Calculated properties

Q: What does RPA@r2SCAN give for RhAgS$_2$ (space group R-3m, rhombohedral)?
A: The E$_f$ is -0.46 eV atom⁻¹.

Task: estimate the DFT-HSE06 result for SrLaZnNbO6 (space group P1) (remark: doubtful).
Answer: polycrystalline shear wave velocity 3.145 km/s and Θ$_D$ (elastic) 448.7 K

Task: estimate the DFT-PBEsol result for Ta$_2$AgLiO$_6$ (space group R3, rhombohedral).
Answer: E$_f$ -2.37 eV atom⁻¹

Q: What does DFT-r2SCAN give for LiLa2C3O9F (space group P-6m2)?
A: The cell length a is 5.063 Å, the c is 8.536 Å, the density ρ is 4.239 g cm⁻³, the nearest-neighbor distance averaged over all atoms is 1.540 Å and the average distance d$_{avg}$ from La to the 10 nearest atoms is 2.583 Å.

Q: What does DFT-HSE06 give for BiAlS$_2$ (space group C2/c, monoclinic)?
A: The E$_f$ is -0.84 eV atom⁻¹.

Q: What does BEEF-vdW give for Ir$_2$Ta (space group P2/m, monoclinic)?
A: The mean atomic volume is 15.6 A^3/atom.

Task: estimate the SevenNet-0 (machine-learned potential) result for Sr$_5$Te$_2$S$_2$Se (space group C2/m, monoclinic).
Answer: mean atomic volume 32.6 A^3/atom

Q: What does r2SCAN+SOC give for LaSi$_2$ (space group P6/mmm, hexagonal)?
A: The calculated energy gap is 0.00 eV.
As measured, LaSi2 (tetragonal, I41/amd) has a band gap of 0 eV (a metal, no gap).

Task: estimate the DFT (LDA) result for Na$_2$RbAs (space group R-3m, rhombohedral).
Answer: minimum optical phonon frequency ω$_{min}$ at the Γ point (imaginary modes negative) 32.18 cm^-1

Task: estimate the B3LYP result for AgYTe2 (space group R3m).
Answer: calculated energy gap 1.70 eV

Q: What does DFT-r2SCAN give for Sn$_2$Ge$_3$Se$_6$ (space group C2, monoclinic) (remark: without LO-TO splitting)?
A: The top zone-centre optical mode is 195 cm^-1.

Task: estimate the PET-OMat-S+D3(BJ) (machine-learned potential) result for IrKSe$_2$ (space group R-3m, rhombohedral).
Answer: elastic stiffness c44 33.88 GPa, Poisson's ratio (Voigt–Reuss–Hill average) 0.253, polycrystalline P-wave velocity 3.946 km/s, polycrystalline shear wave velocity 2.268 km/s and Θ$_D$ (elastic) 266.1 K

Task: estimate the SevenNet-0 (machine-learned potential) result for CdHg3TeSSe2 (space group Amm2).
Answer: E$_f$ -0.26 eV atom⁻¹

Task: estimate the DFT-PBEsol result for In$_2$MoSbO$_8$ (space group Cmmm, orthorhombic) (remark: not the ground state).
Answer: E$_f$ -1.67 eV atom⁻¹

Task: estimate the DFT-r2SCAN result for In$_2$YLaO$_6$ (space group Pmn2$_1$, orthorhombic).
Answer: ε(0) 21.5

Q: What does vdW-DF2 give for TaN2F4 (space group P-1) (remark: doubtful: the cell's symmetry or starting geometry may have kept it from a lower structure)?
A: The electronic density of states near the Fermi level (within about 0.2 eV) is 0.699 states/eV per atom.